1. polar orthorhombic (Pca21) ZrO2 with Mn on 6.25% of the cation sites and compensating vacancies on 3.12% of the O sites, stress-free, one quasi-random Zr30Mn2O62 cell, uniform polarization reversal through the tetragonal structure: HSE06 on r2SCAN+rVV10 geometries calculated band-gap energy (at the transition state) 3.70 eV
2. amorphous InGaZnO4 with 6.9 OH per nm², C atom (bonded to 2 H, O and C) of intact adsorbed EtOH, coverage 0.86 per nm²: HSE06 ΔSCF on r2SCAN+rVV10 geometries (remark: not checked against measurements; one small patch, and a learned potential made the glass; the surface is metastable, as it has a lower form) core-level C 1s binding-energy shift (relative to C bonded to 2 H, O and C in gaseous EtOH) -1.15 eV
3. the gas-phase dissociation SiCl3(OSiH3)⁻ → SiCl3⁻ + SiH3O: ωB97M-V//ωB97X-D3(BJ) (remark: not checked against measurements) D(0 K) 3.22 eV
4. β-silicon nitride (space group P63/m, No. 176), interstitial Li (Li_i), charge +1: r²SCAN (remark: rough, as an atom is too loosely held to be harmonic) Li self-force constant along the softest principal axis 0.6 eV/Å², Li self-force constant in the principal direction of intermediate stiffness 2.3 eV/Å², on-site force constant of Li along the stiffest direction 2.3 eV/Å²
5. gas-phase dissociation AlH(NHtBu)⁻ → Al(NHtBu) + H⁻: ωB97M-V//ωB97X-D3(BJ) (remark: not checked against measurements) D(0 K) 1.97 eV
6. gaseous InF3(OMe2), name: (dimethyl ether)trifluoroindium: binary-encounter-Bethe (BEB) theory on Hartree-Fock orbitals with an ωB97M-V threshold (remark: not checked against measurements) kiz (Maxwellian, Te = 2 eV) 4.6e-17 m³/s, kiz (Maxwellian, Te = 3 eV) 6.6e-16 m³/s, kiz (Maxwellian, Te = 5 eV) 7e-15 m³/s, kiz (Maxwellian, Te = 10 eV) 5.4e-14 m³/s
7. AsH3 adsorbed on NH2/NH3-terminated AlN(0001), 3 NH2 and 1 NH3 per 4 top Al atoms, coverage 1.00 per nm², intact: r2SCAN+rVV10 (remark: not checked against measurements; the slab has an unscreened polarization field) binding energy to the surface (negative if bound) -0.23 eV
8. O-terminated TiN(111) with 1 ML O on the sites of the next N layer and H on 1/3 of the O atoms, reaction O-H* + WF6 → O-WF5* + HF, 0.93 nm² cell, gas at 10 Pa: transition-state theory on optB88-vdW//r2SCAN+rVV10 (remark: r2SCAN+rVV10 missed its lab check on sticking probabilities; crowded by its periodic images; the adsorbed molecule is an ion) log10 of the net turnover frequency in s⁻¹ at 150 °C, neglecting competing reactions 1.8, log10 of the net turnover frequency in s⁻¹ at 250 °C, neglecting competing reactions 1.5, log10 of the net turnover frequency in s⁻¹ at 350 °C, neglecting competing reactions 1.3, log10 of the net turnover frequency in s⁻¹ at 450 °C, neglecting competing reactions 1.1
9. Al(C2H5)3Br* dissociation to Al(C2H5)2Br* + C2H5* on Al3Ta(110)-Al: harmonic transition-state theory on RPBE//rev-vdW-DF2 (remark: only an estimate, as no saddle converged) log10 k_fwd (s⁻¹) at 200 °C 8.2, log10 k_fwd (s⁻¹) at 300 °C 9.1, log10 k_fwd (s⁻¹) at 400 °C 9.7, common logarithm of the rate constant of the back reaction in s⁻¹ per site, at 300 °C and unit coverages 6.1
10. aqueous cleavage of the Si-O bond of Si(OH)2-O in the ring Si(OH)2O(SiH2O) (a cluster model of strained SiO2) by acid hydrolysis with H3O⁺, 3 further explicit waters, etchant at 1 mol/L, associative path: PBE0-D3(BJ)/SMD//B3LYP-D4 (remark: this method missed its lab check; the change with temperature is unreliable; probably too high, as the hydronium must stay beside the bond) log₁₀(k_TST/s⁻¹) per bond (80 °C, [etchant] = 1 M) 4.2, log₁₀(k_TST/s⁻¹) per bond (160 °C, [etchant] = 1 M) 3.9
11. TiSi2 (titanium disilicide) (space group Fddd, No. 70), solute In atoms, rich limits set by the pure elements or spontaneous vacancies, ignoring other compounds: RPBE on r2SCAN geometries (remark: not checked against measurements) Q_int (equilibrium, Ti-rich, from the most stable site) 4.31 eV, Q_int (equilibrium, Si-rich, from the most stable site) 3.54 eV
12. InGaZnO4 (R3m) with [F_O] = 7.7×10²⁰ cm⁻³ (1.56% of all O sites), crystal with Ga and Zn in separate layers, periodic array of neutral dopants, site beside 1 Ga and 3 Zn, at the undoped r2SCAN lattice, site symmetry 3m, no spin-orbit coupling: LAK on r2SCAN geometries (remark: the same calculation in HSE06 missed its lab check; another form is close in energy, and other methods may prefer it) Fermi energy referenced to the VBM 2.953 eV, increase in the optical gap ΔEg,opt 0.984 eV, optical m* for n-type carriers 0.394 m₀, bare plasma energy 1.64 eV